Simulation summary

r²SCAN+rVV10 run on MoO3·H2O (Cmc21) finished: volume = 10.2 Å3/atom
hybrid DFT (HSE06) run on Cu2ZnSiO4 (C222) finished: volume = 13.1 Å3/atom